{"formula": "Zr₄NaC₂O₄", "sg": "P2/m", "xc": "r²SCAN", "K0 [GPa]": 96}
{"formula": "Ba7BiCu4Ir4O24", "sg": "P42", "xc": "r2SCAN+U", "K0 [GPa]": 114}
{"formula": "hexagonal gadolinia", "sg": "P3̄m1", "xc": "r²SCAN", "K0 [GPa]": 145, "observed": "Gd2O3 (C-type cubic, Ia-3): bulk modulus = 188 GPa (B0' fixed at 4)"}
{"formula": "ordered ZnIn₂Se₃.₇₅S₀.₂₅", "sg": "P1", "xc": "r²SCAN", "K0 [GPa]": 35}